First-principles data

r²SCAN gives GaPd14Te (Amm2) a Pd 4d orbital occupancy per atom of 9.3, a Pd 4d-band center vs. E_F (occupied states) of -2.53 eV, a Ga 4s orbital occupancy per atom of 1.2, a Ga 4s-band center vs. E_F (occupied states) of -7.09 eV, a Ga 4p orbital occupancy per atom of 2.0 and a Ga 4p-band center vs. E_F (occupied states) of -4.18 eV.
r²SCAN gives AgGa5Se4S4 (P-42m) an Ag 4d orbital occupancy per atom of 9.8, a centroid of the occupied Ag 4d PDOS (E_VBM = 0) of -3.40 eV, a Ga 4s orbital occupancy per atom of 1.0, a centroid of the occupied Ga 4s PDOS (E_VBM = 0) of -8.22 eV, a Ga 4p orbital occupancy per atom of 1.7 and a Se 4p orbital occupancy per atom of 4.5.
r2SCAN+rVV10 predicts that C17H14BrMnN2O4S (P-1) has a N 2p orbital occupancy per atom of 3.5, a centroid of the occupied N 2p PDOS (E_VBM = 0) of -5.49 eV, a H 1s orbital occupancy per atom of 0.7, a centroid of the occupied H 1s PDOS (E_VBM = 0) of -6.16 eV, a Mn 3d orbital occupancy per atom of 5.9 and a centroid of the occupied Mn 3d PDOS (E_VBM = 0) of -1.62 eV.
r2SCAN+rVV10 gives C5H5Br2N3 (Pbcn) a C 2p orbital occupancy per atom of 2.5, a centroid of the occupied C 2p PDOS (E_VBM = 0) of -6.03 eV, a H 1s orbital occupancy per atom of 0.5, a centroid of the occupied H 1s PDOS (E_VBM = 0) of -7.68 eV, a N 2p orbital occupancy per atom of 3.9 and a centroid of the occupied N 2p PDOS (E_VBM = 0) of -5.43 eV.
r²SCAN gives Cm2PoO2 (I4/mmm) an O 2p orbital occupancy per atom of 4.8 and a centroid of the occupied O 2p PDOS (E_VBM = 0) of -4.55 eV.
r2SCAN+rVV10 predicts that C12H8N4Nd2O14 (C2/c) has a Nd 5d orbital occupancy per atom of 1.2, a centroid of the occupied Nd 5d PDOS (E_VBM = 0) of -3.95 eV, a C 2p orbital occupancy per atom of 2.2, a centroid of the occupied C 2p PDOS (E_VBM = 0) of -5.57 eV, an O 2p orbital occupancy per atom of 4.7 and a centroid of the occupied O 2p PDOS (E_VBM = 0) of -3.15 eV.
r²SCAN gives Os2Rb3CsO8 (P-3m1) an O 2p orbital occupancy per atom of 4.9 and a centroid of the occupied O 2p PDOS (E_VBM = 0) of -4.55 eV.
r²SCAN predicts that Sn2Pt3Rh3 (Pmmm) has a Sn 5p orbital occupancy per atom of 2.5 and a Sn 5p-band center vs. E_F (occupied states) of -4.70 eV.